{"formula": "InAl2P2Sb", "sg": "P3m1, trigonal", "case": "+2.4% biaxial strain parallel to (0001)", "xc": "vdW-DF2", "density of states within about 0.2 eV of the Fermi level [states/eV per atom]": 0.085, "energy relative to the unstrained cell [meV/atom]": 9.542, "mean in-plane stress, positive in tension [GPa]": 2.313}